Formula, Space group, Functional, Hole conductivity effective mass (directional harmonic mean) [m0]
AuSbS2, P-1, DFT-r2SCAN, 0.500